Calculated properties

| Crystal | Symmetry | System | Theory | Average lattice thermal conductivity at 300 K for a grain size of 20 nm (BTE, r2SCAN, atomic mass of one element modified) [W/m-K] |
|---|---|---|---|---|
| chalcopyrite BeSiN2 | I-42d | temperature: 300, grain: 20, mass of: Be, mass: 28.1 | Boltzmann equation in r2SCAN, with Be's mass set to 28.1 | 18.18 |